Simulation summary

Sn3GaSc2(001) surface [I4_1/amd], thickness t = 22.6 Å | hybrid DFT (HSE06) | DOS within ~0.2 eV of EF 0.435 states/eV per atom
Nb4TiGe3(101) surface [I4/mcm], thickness t = 11.2 Å | DFT (r2SCAN) | average nearest-neighbor distance 2.632 Å | vertical distance between the film's topmost and bottommost nuclei 9.749 Å | min. internuclear distance 2.574 Å
CdLiRbS2 [I-4m2], neutral antisite Li on the Cd sublattice (LiCd), periodic cell with 25 atoms | SCAN+rVV10 (remark: doubtful: the moment doesn't fit the electron count, so bands are partly filled on this k-mesh) | calculated largest energy gap near the Fermi level 2.684 eV | calculated occupied-unoccupied gap 0.000 eV
InRh2Hf2(101) surface [P4/mbm], thickness t = 10.3 Å | DFT (PBEsol) (remark: doubtful) | DOS within ~0.2 eV of EF 0.652 states/eV per atom
RhSbSe4, I substituting for Se (next to 1 Rh and 2 Sb) in a sheet, 1 in 24 | hybrid DFT (HSE06) | calculated largest energy gap near the Fermi level 1.109 eV | calculated occupied-unoccupied gap 0.000 eV
LaCsSTe(11-20) surface [R3m], thickness t = 6.7 Å | DFT (PBEsol) | valence band maximum below the vacuum level 3.91 eV
Ag5Pt4 [I4/mmm] | EAM (force field) | lowest zone-center optical phonon frequency (negative if imaginary) 65.72 1/cm
GaMg3(111) surface [Pm-3m], thickness t = 7.5 Å | DFT (r2SCAN) | average nearest-neighbor distance 3.026 Å | vertical distance between the film's topmost and bottommost nuclei 5.250 Å | min. internuclear distance 3.006 Å
Pt5S4Se6 [P3m1], Pt-site Nb (NbPt) (site 4 of 5), with 5% niobium | rVV10 | DOS within ~0.4 eV of EF 0.268 states/eV per atom
Cs2TeCl4Br2 [I4/mmm] | WC | calculated electronic band gap 2.41 eV
Zn2AuLa8 [P-1], neutral vacant Zn site (VZn), supercell size: 33 atoms, reference: pure elements | DFT (PBEsol) | E_f 1.02 eV
ZrTi3Zn8 [P3m1], neutral Zn vacancy (site 1 of 4), 36-atom cell | DFT (r2SCAN) | DOS within ~0.4 eV of EF 0.469 states/eV per atom | spin polarisation near the Fermi level -3.82 % | total spin moment ms of the cell 16.75 μ_B | maximum site-projected spin moment 1.404 μ_B